Formula & Case & Theory & Remark & Result \\
\hline
Pca2_1 ZrO$_2$ (001) slab in vacuum (6 cation layers) & polar axis along c, under +1.5% biaxial strain, 1 OH⁻ adsorbed on the positive surface and 1 H⁺ on the negative surface per 27 Å² cell & one-shot HSE06 on r²SCAN+rVV10 orbitals and geometries & not checked against measurements; sensitive to the arrangement of H; the k-mesh can miss a band edge & depth of the bulk conduction band minimum below the vacuum level of the positive polar face 1.94 eV; χ (bulk CBM, P⁻ surface) 1.73 eV \\
m-Hf$_{0.5}$Zr$_{0.5}$O$_2$ ($\bar{1}$01) slab in vacuum (P21/c, 8 cation layers) & alternating Hf and Zr planes, +3% biaxial strain, clean surfaces & r²SCAN+rVV10 & not checked against measurements; the k-mesh can miss a band edge & bulk-referenced electron affinity (average of the two surfaces) 2.21 eV \\
Pbcn HfO$_2$ (100) slab in vacuum (6 cation layers) & indexing cell 4.9 × 5.7 × 5.2 Å, biaxial strain: +3%, adsorbates: none & HSE06 on r²SCAN+rVV10 geometries & not checked against measurements; the k-mesh can miss a band edge & bulk-referenced electron affinity (average of the two surfaces) 2.82 eV \\